DFT results

- lithium thallium iodide LiTlI₂ [Cmcm]: DFT-PBEsol lowest optical phonon frequency at Γ (imaginary shown as negative) -26.38 cm^-1, ⟨ε∞⟩ 4.962, long-wavelength index of refraction (isotropic average) 2.228
- ordered In₀.₆Ga₀.₄N [I4̄m2]: GFN1-xTB (tight binding) mean atomic volume 15.3 Å³ per atom
- cesium rubidium lithium selenide CsRbLi₂Se₂ [P4mm], constrained to the CsRbLi₂S₂ lattice: GW (G0W0@HSE06) theoretical VBM–CBM gap 4.44 eV
- CoAg3Zn4 [P4/mmm]: DFT-r2SCAN D(E) averaged from about 0.2 eV below to about 0.2 eV above EF 0.286 states/eV per atom
- lithium indium gallium oxide Li₂InGaO₄ [I4̄]: DFT-r2SCAN theoretical minimum direct energy gap 2.853 eV
- AlGa₂InSe₃Te [Cm]: B1WC theoretical minimum direct energy gap 1.444 eV
- Mg2B [P-3m1]: PBEsol+D3 (remark: doubtful: it includes the strain energy of another functional's geometry) formation energy from the elements -0.07 eV/atom
- Ga₂STe₄ [C2/m]: SevenNet-0+D3(BJ) (machine-learned potential) maximum zone-centre vibrational frequency of the computational cell 233.7 cm^-1
- ordered Cd₀.₄Hg₀.₆S [R3m]: HISS mean atomic volume 25.3 Å³ per atom
- intermetallic NiZnAl₄ [I4₁/amd]: SevenNet-0 (machine-learned potential) B0 84 GPa
- Al2SSe2 [C2/m]: rMGGAC theoretical minimum direct energy gap 2.873 eV
- cesium cadmium arsenide CsCd₄As₃ [P4/mmm]: DFT-PBEsol modulus of rigidity (Hill average) 16.78 GPa, VRH-averaged elastic modulus E 42.48 GPa, single-crystal elastic constant C11 75.80 GPa, single-crystal elastic constant C12 15.63 GPa, single-crystal elastic constant C13 16.39 GPa
- SbSe₂Y₃ [Immm], constrained to the Y₃SbTe₂ lattice: MACE-MPA-0 (machine-learned potential) (remark: without LO-TO splitting) maximum zone-center phonon frequency (no LO-TO splitting) 154 cm^-1
- intermetallic ZrAgGa₂ [P4/mmm], at p = 4.5 GPa: DFT-PBEsol lowest optical phonon frequency at Γ (imaginary shown as negative) 102.8 cm^-1
- PtSeTe [C2/m], sheared by +1.5% between the [010] and [001] axes: r2SCAN+D3(BJ) mean nearest-neighbour distance 2.574 Å, d_min(Pt–first shell) 2.522 Å, first-shell Pt bond distance (max.) 2.684 Å
- GaAl6As5P2 [R3m]: PET-MAD-S 1.6 (machine-learned potential) formation energy from the elements -0.62 eV/atom
- GeO₈SnZr₂ [Cmmm]: DFT-r2SCAN formation energy from the elements -2.76 eV/atom
- yttrium palladium germanide YPd₂Ge₂ [I4/mmm], -0.5% [100] uniaxial strain: DFT-HSE06 lowest optical phonon frequency at Γ (imaginary shown as negative) 82.62 cm^-1
- MgTi2O4 [Fd-3m]: vdW-DF-C09 lowest optical phonon frequency at Γ (imaginary shown as negative) 166.0 cm^-1
- Br₂Cl₄Cs₂Se [I4/mmm], (001) in-plane biaxial strain of -1.5%: DSH theoretical minimum direct energy gap 4.258 eV
- barium erbium bismuth oxide Ba₂ErBiO₆ [Fm3̄m]: MACE-MPA-0 (machine-learned potential) lowest optical phonon frequency at Γ (imaginary shown as negative) -113.4 cm^-1
- AsB₄P₃ [P6₃mc]: DFT-r2SCAN mean atomic volume 12.1 Å³ per atom
- potassium sodium lithium arsenide KNaLiAs [R3m]: DFT-PBEsol lowest optical phonon frequency at Γ (imaginary shown as negative) 88.44 cm^-1
- PtPd2Cu [Cmmm]: PET-OMat-S (machine-learned potential) B0 184 GPa
- HgSeTe₂Zn₂ [P3m1]: DFT-r2SCAN lowest optical phonon frequency at Γ (imaginary shown as negative) 23.27 cm^-1, κl,avg (300 K) 1.333 W m⁻¹ K⁻¹, κL (⊥ c, 300 K) 1.545 W m⁻¹ K⁻¹, κL,c(300 K) 0.910 W m⁻¹ K⁻¹, mean κ_lat of the monoisotopic crystal at T = 300 K 1.347 W m⁻¹ K⁻¹
- CGe₃NbSi₃ [Amm2]: DFT-PBEsol (remark: without LO-TO splitting) maximum zone-center phonon frequency (no LO-TO splitting) 774 cm^-1
- copper indium aluminum telluride CuIn₄AlTe₈ [P4̄2m]: DFT (LDA) (remark: doubtful: the gap is so narrow that the bands may be inverted) conduction-band effective mass 0.27 m_0
- indium nitride In₂N [P6₃mc], constrained to the Sc₂N lattice: DFT-HSE06 lowest optical phonon frequency at Γ (imaginary shown as negative) 29.46 cm^-1
- Ge₂N₂O [Imm2], (001) in-plane biaxial strain of -0.8%: DFT (LDA) total energy per atom referenced to zero strain 1.300 meV atom⁻¹, mean in-plane normal stress in the tension-positive convention -1.787 GPa
- In2O3 [Pbcn], +3% biaxial strain in the (010) plane: PET-OMat-S (machine-learned potential) lowest optical phonon frequency at Γ (imaginary shown as negative) 84.37 cm^-1
- KNa₅O₂S [Cm]: DFT-PBEsol (remark: doubtful) ⟨ε∞⟩ 3.582, long-wavelength index of refraction (isotropic average) 1.893
- As₃Ga₃InN [Amm2]: PET-MAD-S 1.6 (machine-learned potential) formation energy from the elements -0.13 eV/atom